When BaCa$_{2}$ZnSe$_{4}$ [Cmcm] is calculated with r²SCAN+rVV10 shifted to the HSE06 gap, the real part of the refractive index for E ∥ a at 589 nm is 2.46, the b-axis refractive index at 589 nm is 2.44 and the refractive index n$_{c}$ at 589 nm is 2.42. We ran r2SCAN on PbHgTc$_{2}$O$_{8}$ [R$\bar{3}$m] and found that its in-plane electron effective mass m*$_{ab}$ is 0.87 m_0.